6H-ZnS in P63mc, Ge substituting for S (site 1 of 3), 1 in 24 by HSE06 -> computed E$_{LUMO}$ − E$_{HOMO}$ 0.000 eV
NbW$_4$AlN$_6$ in P3m1 by r2SCAN -> mean density of states in a window of roughly ±0.4 eV centred on E$_F$ 0.582 states/eV per atom
Zr$_6$C$_2$O(010) in Pnnm, thickness t = 5.6 Å by HSE06 -> computed energy band gap 0.00 eV
Nb$_3$W in R$\bar{3}$m by r2SCAN -> mean density of states in a window of roughly ±0.4 eV centred on E$_F$ 1.093 states/eV per atom
Pd$_8$InSn$_2$(001) in Immm, thickness t = 12.1 Å by PBEsol -> mean density of states in a window of roughly ±0.2 eV centred on E$_F$ 0.389 states/eV per atom
PuTa$_2$Rh$_9$ in P$\bar{3}$m1 by PBEsol+SOC -> mean density of states in a window of roughly ±0.4 eV centred on E$_F$ 1.110 states/eV per atom, maximum local spin moment 3.409 Bohr magnetons, largest absolute orbital contribution to an atom's magnetic moment 2.948 Bohr magnetons
InAl$_2$BP$_4$ in Amm2, Ge at the B position, 1 out of 4 by HSE06 (remark: doubtful: it includes the strain energy of another functional's geometry) -> substitution energy -0.70 eV
MgCd2O3 in Cmc21, (100) surface, 5.3 Å film by LDA (remark: doubtful: it includes the strain energy of another functional's geometry) -> specific surface energy 1.13 J/m^2
RhCu$_2$(0001) in P$\bar{3}$m1, thickness t = 6.3 Å by OFR2 -> mean density of states in a window of roughly ±0.2 eV centred on E$_F$ 1.163 states/eV per atom
Ni$_3$Cu$_7$ in C2/m by EAM (force field) (remark: without LO-TO splitting) -> highest optical phonon frequency at Γ 266 cm⁻¹
ordered Zn$_{0.5}$Hg$_{0.5}$Se in Cm by r2SCAN -> ΔH$_f$ -0.52 eV per atom
CuGaTe2 in P3m1 by LDA (remark: doubtful: it includes the strain energy of another functional's geometry) -> ΔH$_f$ -0.15 eV per atom [experiment: CuGaTe2 (I-42d): formation enthalpy -168.2 kJ/mol]